Simulation summary

the aqueous cleavage of the Si-N bond of Si(SiH3)(NH2)2-NHSiH3 (a cluster model of silicon-rich nitride) by water (helped by H3PO4), 3 further explicit waters, etchant at 1 mol/L, associative path by r2SCAN-D4/SMD//B3LYP-D4 (remark: this method missed its lab check) → Gibbs energy of the third intermediate relative to the separated reactants (adduct, 25 °C) -29.0 kJ/mol, Gibbs energy of the fourth intermediate relative to the separated reactants (adduct, 25 °C) -35.8 kJ/mol, Gibbs energy of the fifth transition state relative to the separated reactants (Si-N breaks, 25 °C) -30.6 kJ/mol, Gibbs energy of the product complex relative to the separated reactants (25 °C) -92.4 kJ/mol
aqueous cleavage of the Sn-O bond of Sn(OH)3-OSn(OH)3 (a cluster model of SnO2) by oxalic acid, 3 additional explicit water molecules, 1 M etchant, pathway in which the metal first binds the incoming group by PBE0-D3(BJ)/SMD//B3LYP-D4 (remark: this method missed its lab check; includes the metal's uptake of water; the metal may hold too few waters; forms with a further bridge, which can be much lower, were left out) → Gibbs energy of the third intermediate relative to the separated reactants (with the bond whole and a new group other than water on the metal, 25 °C) -137.9 kJ/mol, Gibbs energy of the product complex relative to the separated reactants (25 °C) -94.8 kJ/mol
aqueous cleavage of the Si-N bond of Si(NH2)2-NH in the ring Si(NH2)2NH(SiH2NH)2 (a cluster model of silicon nitride) by HF with H3O⁺, associative reaction path, 1 M etchant as a preformed complex, 3 added explicit waters by ωB97M-V/SMD//B3LYP-D4 (remark: this method missed its lab check) → Gibbs energy of the third intermediate relative to the separated reactants (adduct, 25 °C) -86.6 kJ/mol, Gibbs energy of the fourth transition state relative to the separated reactants (2 H transfers, 25 °C) -61.3 kJ/mol, Gibbs energy of the fourth intermediate relative to the separated reactants (adduct, 25 °C) -131.8 kJ/mol, Gibbs energy of the fifth transition state relative to the separated reactants (Si-N breaks, 25 °C) -107.3 kJ/mol, Gibbs energy of the product complex relative to the separated reactants (25 °C) -178.7 kJ/mol
cleavage of the Si–N bond of the silicon nitride cluster model Si(NH2)3-N(SiH3)2 by H3PO4 in aqueous solution, associative attack at 1 molar etchant, with 3 more water molecules included explicitly by ωB97M-V/C-PCM//B3LYP-D4 (remark: this method missed its lab check) → Gibbs energy of the third intermediate relative to the separated reactants (adduct, 25 °C) 0.1 kJ/mol, Gibbs energy of the fourth transition state relative to the separated reactants (Si-O forms and H transfer, 25 °C) 20.2 kJ/mol, Gibbs energy of the fourth intermediate relative to the separated reactants (adduct, 25 °C) -90.1 kJ/mol, Gibbs energy of the fifth transition state relative to the separated reactants (2 H transfers, 25 °C) -12.8 kJ/mol, Gibbs energy of the fifth intermediate relative to the separated reactants (adduct, 25 °C) -19.8 kJ/mol, Gibbs energy of the sixth transition state relative to the separated reactants (Si-N breaks, 25 °C) -12.9 kJ/mol
scission of the Si-N bond of SiF3-N(SiH3)2 (a Si3N4 model cluster) by H2PO4⁻ in aqueous solution, associative attack at 1 molar etchant, with 3 more water molecules included explicitly by ωB97M-V/SMD//B3LYP-D4 (remark: this method missed its lab check) → Gibbs energy of the third intermediate relative to the separated reactants (adduct, 25 °C) -4.8 kJ/mol, Gibbs energy of the fourth transition state relative to the separated reactants (H transfer, 25 °C) 7.5 kJ/mol, Gibbs energy of the fourth intermediate relative to the separated reactants (adduct, 25 °C) -18.3 kJ/mol, Gibbs energy of the fifth intermediate relative to the separated reactants (adduct, 25 °C) -26.1 kJ/mol, Gibbs energy of the sixth transition state relative to the separated reactants (Si-N breaks, 25 °C) -18.7 kJ/mol, Gibbs energy of the product complex relative to the separated reactants (25 °C) -37.8 kJ/mol
aqueous reaction of the HF2⁻ ion with Ga(OH)2(H2O)–OSi(OH)3 (a molecular model of gallium silicate) to cleave the Ga–O linkage, 3 additional explicit water molecules, 1 M etchant, pathway in which the metal first binds the incoming group by r2SCAN-D4/SMD//B3LYP-D4 (remark: this method missed its lab check; includes the metal's uptake of water; the metal may hold too few waters; forms with a further bridge, which can be much lower, were left out) → Gibbs energy of the third intermediate relative to the separated reactants (with the bond whole and a new group other than water on the metal, 25 °C) -43.8 kJ/mol, Gibbs energy of the fourth transition state relative to the separated reactants (Ga-O breaks, 25 °C) -34.8 kJ/mol, Gibbs energy of the product complex relative to the separated reactants (25 °C) -42.2 kJ/mol
oxidation of the Ge–Si bond in Ge(SiH3)(OH)2-SiH3 (a cluster model of SiGe) by aqueous H2O2 in the presence of HF, 1 mol dm⁻³ preassociated etchant, 3 further water molecules treated explicitly, oxidation in more than one elementary step by ωB97M-V/SMD//B3LYP-D4 (remark: this method missed its lab check) → Gibbs energy of the third intermediate relative to the separated reactants (with the bond broken and nothing in its place, 25 °C) 0.6 kJ/mol, Gibbs energy of the fourth intermediate relative to the separated reactants (with the bond broken and nothing in its place, 25 °C) 3.8 kJ/mol, Gibbs energy of the fifth transition state relative to the separated reactants (Ge-O forms and O-O breaks, 25 °C) 49.7 kJ/mol, Gibbs energy of the product complex relative to the separated reactants (25 °C) -446.3 kJ/mol
the aqueous cleavage of the Si-O bond of Si(NH2)3-OSiH3 (a cluster model of silicon oxynitride) by acid hydrolysis with H3O⁺, 3 further explicit waters, etchant at 1 mol/L, associative path by ωB97M-V/SMD//B3LYP-D4 (remark: this method missed its lab check) → Gibbs energy of the third intermediate relative to the separated reactants (adduct, 25 °C) -110.6 kJ/mol, Gibbs energy of the fourth transition state relative to the separated reactants (2 H transfers, 25 °C) -9.3 kJ/mol, Gibbs energy of the fourth intermediate relative to the separated reactants (adduct, 25 °C) -10.9 kJ/mol, Gibbs energy of the fifth transition state relative to the separated reactants (Si-O breaks, 25 °C) -7.1 kJ/mol, Gibbs energy of the product complex relative to the separated reactants (25 °C) -70.5 kJ/mol
the aqueous cleavage of the Ge-O bond of Ge(OH)3-OGe(OH)3 (a cluster model of GeO2) by NH3, 3 further explicit waters, etchant at 1 mol/L, associative path by ωB97M-V/C-PCM//B3LYP-D4 (remark: this method missed its lab check) → Gibbs energy of the third intermediate relative to the separated reactants (adduct, 25 °C) 30.8 kJ/mol, Gibbs energy of the fourth transition state relative to the separated reactants (Ge-O breaks, 25 °C) 33.5 kJ/mol, Gibbs energy of the product complex relative to the separated reactants (25 °C) 11.0 kJ/mol
cleavage of the Si–N bond of the silicon nitride cluster model Si(NH2)2F-NHSiH3 by H3PO4 in aqueous solution, associative attack at 1 molar etchant, with 6 more water molecules included explicitly by LC-ωPBE-D3(BJ)/SMD//B3LYP-D4 (remark: this method missed its lab check) → Gibbs energy of the third intermediate relative to the separated reactants (adduct, 25 °C) -65.5 kJ/mol, Gibbs energy of the fourth transition state relative to the separated reactants (H transfer, 25 °C) -69.8 kJ/mol, Gibbs energy of the fourth intermediate relative to the separated reactants (adduct, 25 °C) -84.9 kJ/mol, Gibbs energy of the fifth intermediate relative to the separated reactants (adduct, 25 °C) -119.2 kJ/mol, Gibbs energy of the sixth transition state relative to the separated reactants (Si-N breaks, 25 °C) -79.8 kJ/mol, Gibbs energy of the product complex relative to the separated reactants (25 °C) -104.3 kJ/mol
the aqueous cleavage of the Si-N bond of Si(OH)3-NHSiF3 (a cluster model of silicon nitride) by H3PO4, 3 further explicit waters, etchant at 1 mol/L, associative path by ωB97M-V/C-PCM//B3LYP-D4 (remark: this method missed its lab check) → Gibbs energy of the third intermediate relative to the separated reactants (adduct, 25 °C) 63.5 kJ/mol, Gibbs energy of the fourth transition state relative to the separated reactants (Si-N breaks and 2 H transfers, 25 °C) 65.3 kJ/mol, Gibbs energy of the product complex relative to the separated reactants (25 °C) -13.7 kJ/mol
the aqueous cleavage of the Si-O bond of Si(OH)F2-OH by F⁻, 3 further explicit waters, etchant at 1 mol/L, associative path by ωB97M-V/C-PCM//B3LYP-D4 (remark: this method missed its lab check) → Gibbs energy of the third intermediate relative to the separated reactants (adduct, 25 °C) 14.4 kJ/mol, Gibbs energy of the fourth transition state relative to the separated reactants (Si-O breaks, 25 °C) 16.7 kJ/mol